Within SevenNet-l3i5 (machine-learned potential), a neutral N vacancy in ZrN (space group P63/mmc) (36-atom cell, N-rich) is found to have a formation energy of 3.0 eV. Within DFT (PBE), the (0001) surface of Pd3Zn (space group P63/mmc) (4.5 Å film) is found to have a density of states within about 0.2 eV of the Fermi level of 1.013 states/eV per atom.